| crystal | space group | case | method | remark | result | experiment |
|---|---|---|---|---|---|---|
| Fe₄CoNi | Amm2 | - | GGA-PBE | - | density of states within about 0.2 eV of the Fermi energy 0.922 states/eV per atom; spin polarization around the Fermi energy -63.92 %; maximum local spin moment 2.745 μB | - |
| TiTa2NbC4 | P2/m | +1.5% biaxial strain in the (001) plane | r²SCAN | - | density of states within about 0.2 eV of the Fermi energy 0.337 states/eV per atom; ΔE vs. the undeformed cell 9.348 meV per atom; half-trace of the in-plane stress tensor (compression negative) 9.031 GPa | - |
| Hg3STe2 | P-3m1 | - | revPBE | - | density of states within about 0.2 eV of the Fermi energy 0.471 states/eV per atom | - |
| FeB₃N₄ | P-6m2 | external pressure of 1 GPa | PBE+D3(BJ) | - | density of states within about 0.2 eV of the Fermi energy 0.167 states/eV per atom | - |
| Ta₂NbC₃ | Immm | fixed Ta₂VC₃ cell | GGA-PBEsol | - | density of states within about 0.2 eV of the Fermi energy 0.291 states/eV per atom | - |
| NaBaIn₂GaP₄ | P-42m | uniaxially strained by -1.5% along [001] | PBEsol+D3(BJ) | doubtful | density of states within about 0.2 eV of the Fermi energy 0.054 states/eV per atom | - |
| AuCu3-type ScGa₃ | - | - | LDA | doubtful | density of states within about 0.2 eV of the Fermi energy 0.435 states/eV per atom; Fermi-surface average of vF 6.038 10⁵ m/s | - |
| SrPbP | P-6m2 | - | LDA | - | density of states within about 0.2 eV of the Fermi energy 0.337 states/eV per atom; Fermi-surface average of vF 6.516 10⁵ m/s | - |
| dicopper antimonide | P4/nmm | - | LAK | - | density of states within about 0.2 eV of the Fermi energy 0.264 states/eV per atom | - |
| NbRuMo | P3m1 | - | revPBE | - | density of states within about 0.2 eV of the Fermi energy 1.286 states/eV per atom; Fermi-surface average of vF 3.627 10⁵ m/s | - |
| FeB-type TiSi | Pnma | +3% biaxial strain in the (001) plane | rev-vdW-DF2 | - | density of states within about 0.2 eV of the Fermi energy 0.314 states/eV per atom | - |
| W2MoTaN4 | P3m1 | -2.4% uniaxial strain along [1-100] | GGA-PBE | - | density of states within about 0.2 eV of the Fermi energy 0.311 states/eV per atom; ΔE vs. the undeformed cell 10.06 meV per atom; uniaxial tensile stress (negative in compression) -13.49 GPa | - |
| vanadium aluminium carbide MAX phase | - | +2% (0001) biaxial strain, out-of-plane dimension fixed | GGA-PBEsol | - | density of states within about 0.2 eV of the Fermi energy 0.578 states/eV per atom; ΔE vs. the undeformed cell 11.34 meV per atom; half-trace of the in-plane stress tensor (compression negative) 7.940 GPa | - |
| Pb2ZrNbO6 | P4/mmm | -1.2% uniaxial strain along [100] | GGA-PBE | - | density of states within about 0.2 eV of the Fermi energy 0.396 states/eV per atom | - |
| NbTi2TaC4 | Pmmm | at 16 GPa | r²SCAN | - | density of states within about 0.2 eV of the Fermi energy 0.355 states/eV per atom | - |
| VReTe4 | P-6m2 | at 0.5 GPa | rVV10 | - | density of states within about 0.2 eV of the Fermi energy 0.676 states/eV per atom; spin polarization around the Fermi energy -25.50 %; maximum local spin moment 0.782 μB | - |
| Ni₅AuSn₂ | Amm2 | - | GGA-PBEsol | - | density of states within about 0.2 eV of the Fermi energy 0.609 states/eV per atom | - |
| Cu2NiSn | F-43m | - | GGA-PBEsol | - | density of states within about 0.2 eV of the Fermi energy 0.369 states/eV per atom; Fermi-surface average of vF 8.733 10⁵ m/s | - |
| cubic Laves phase CaPd₂ | - | - | r²SCAN+rVV10 | - | density of states within about 0.2 eV of the Fermi energy 0.506 states/eV per atom | - |
| ZrNbN₂ | P-6m2 | +1.5% equibiaxial strain in (0001) | GGA-PBE | - | density of states within about 0.2 eV of the Fermi energy 0.451 states/eV per atom; Fermi-surface average of vF 4.018 10⁵ m/s; ΔE vs. the undeformed cell 9.423 meV per atom; half-trace of the in-plane stress tensor (compression negative) 8.527 GPa | - |
| SrBiSi₂ | P4/mmm | external pressure of 0.5 GPa | r²SCAN | - | density of states within about 0.2 eV of the Fermi energy 0.605 states/eV per atom | - |
| Hf₂ZrCN₂ | Imm2 | +1% equibiaxial strain in (001) | GGA-PBEsol | - | density of states within about 0.2 eV of the Fermi energy 0.260 states/eV per atom | - |
| trizinc diphosphide | Pn-3m | - | r²SCAN+D3(BJ) | - | density of states within about 0.2 eV of the Fermi energy 0.084 states/eV per atom | - |
| HfWCN | P3m1 | - | GGA-PBEsol | - | density of states within about 0.2 eV of the Fermi energy 0.369 states/eV per atom; Fermi-surface average of vF 3.627 10⁵ m/s | - |
| TaNbC₂ | R-3m | +2.25% equibiaxial strain in (0001) | rSCAN | - | density of states within about 0.2 eV of the Fermi energy 0.325 states/eV per atom; Fermi-surface average of vF 7.781 10⁵ m/s | - |
| Fe₃Ge₂ | P-6m2 | - | GGA-PBEsol | - | density of states within about 0.2 eV of the Fermi energy 0.773 states/eV per atom; spin polarization around the Fermi energy -23.99 %; isotropic shear modulus μ (Hill approximation) 77.55 GPa; Hill-averaged Young's modulus 201.2 GPa; C11 279.7 GPa; C12 147.3 GPa | - |
| ZrSeTe | P3m1 | - | LDA (VWN) | - | density of states within about 0.2 eV of the Fermi energy 0.270 states/eV per atom; Fermi-surface average of vF 4.247 10⁵ m/s | - |
| TaReS₂Te₂ | P3m1 | -0.75% equibiaxial strain in (0001) | GGA-PBE | - | density of states within about 0.2 eV of the Fermi energy 0.852 states/eV per atom | - |
| Re₂Ag | Cmmm | - | vdW-DF | - | density of states within about 0.2 eV of the Fermi energy 0.886 states/eV per atom | - |
| CdSiAs2 | P3m1 | at 1 GPa | PBE+D3(BJ) | - | density of states within about 0.2 eV of the Fermi energy 0.369 states/eV per atom; Fermi-surface average of vF 4.007 10⁵ m/s | - |
| MgLuIn₃Al₃ | P-4m2 | - | GGA-PBEsol | - | density of states within about 0.2 eV of the Fermi energy 0.428 states/eV per atom | - |
| NiO | Fm-3m | - | LDA | not the ground state | density of states within about 0.2 eV of the Fermi energy 0.887 states/eV per atom; Fermi-surface average of vF 4.269 10⁵ m/s; maximum local spin moment 0.001 μB | ordered moment = 2 μB (for Ni, bulk) |